Calculated properties

I substituting for Se (site 1 of 3) in Rb2GeSe3 (space group C2/m) (16.7% I) was studied in PBEsol (remark: doubtful), where its net spin moment of the cell equals 0.500 μB and its largest spin moment on one atom equals 0.068 μB.

Within r2SCAN+rVV10, Bi substituting for Se (site 3 of 4) in W4S3Se4Te (space group P3m1) (1 in 12) is found to have a net spin moment of the cell of 0.990 μB and a largest spin moment on one atom of 0.238 μB.